{"compound": "V₃Mo₃Pd₂", "space_group": "#155", "method": "PET-OMat-S (machine-learned potential)", "VRH shear modulus G [GPa]": 52.57, "Young's modulus (Voigt–Reuss–Hill average) [GPa]": 145.7, "elastic stiffness constant C11 [GPa]": 279.0, "elastic stiffness constant C12 [GPa]": 184.2, "elastic stiffness constant C13 [GPa]": 178.1, "elastic stiffness constant C33 [GPa]": 270.0}
{"compound": "SiGeS₂Se₂", "space_group": "#74", "method": "r²SCAN+D3(BJ)", "ρ [g/cm^3]": 3.518, "average nearest-neighbor distance [angstrom]": 2.201, "lattice constant a [angstrom]": 7.118, "lattice parameter b [angstrom]": 8.422, "length of lattice vector c [angstrom]": 10.17, "mean separation ⟨d⟩ between silicon and its 4 closest neighbors [angstrom]": 2.211}
{"compound": "BaCu₂GeS₄", "space_group": "#152", "system": "under biaxial strain of +0.8% in the (0001) plane", "method": "PBEsol", "softest optical mode frequency at q = 0 (negative if unstable) [cm⁻¹]": 46.87}
{"compound": "CaIrGe₃", "space_group": "#107", "method": "r²SCAN+SOC", "theoretical electronic band gap [eV]": 0.00}
{"compound": "InLaCuGa₂", "space_group": "#119", "method": "PBEsol", "room-temperature resistivity [μΩ·cm]": 19.9}
{"compound": "YRhZn", "space_group": "#63", "method": "r²SCAN+SOC", "D(E) averaged from about 0.2 eV below to about 0.2 eV above EF [states/eV per atom]": 0.479}
{"compound": "ScTiP₂", "space_group": "#166", "method": "HSE06", "formation energy from the elements [eV/atom]": -1.45}
{"compound": "kotulskite (PdTe)", "space_group": "#194", "method": "r2SCAN", "remark": "without LO-TO splitting", "highest Γ-point phonon frequency [cm⁻¹]": 167}
{"compound": "Sn2CGe", "space_group": "P3m1", "method": "HSE06", "D(E) averaged from about 0.4 eV below to about 0.4 eV above EF [states/eV per atom]": 0.117}
{"compound": "HfTi₂Zn", "space_group": "#123", "method": "PBEsol", "V/N [A^3/atom]": 17.1}
{"compound": "FrRbAg₂Te₂", "space_group": "#164", "system": "at 4.5 GPa", "method": "HSE06", "lattice constant a [angstrom]": 4.727, "length of lattice vector c [angstrom]": 9.935, "ρ [g/cm^3]": 6.733, "average nearest-neighbor distance [angstrom]": 3.049, "minimum first-shell coordination distance d_min of Fr [angstrom]": 3.804, "longest Fr–neighbour distance in the first coordination sphere [angstrom]": 3.812}
{"compound": "CaMgSe2", "space_group": "R3m", "method": "vdW-DF-C09", "softest optical mode frequency at q = 0 (negative if unstable) [cm⁻¹]": 105.7}